DD-PBE0 run on interstitial N2 in an amorphous In–Ga–Zn oxide with atomic ratio In:Ga:Zn = 2:1:3 (remark: a learned potential made the glass; not checked against measurements; a lower hop is often missed; one hop doesn't show how mobile it is) finished: σ of the lowest single-hop migration energy Em of N2 over void-adjacent sites (q = 0) = 0.58 eV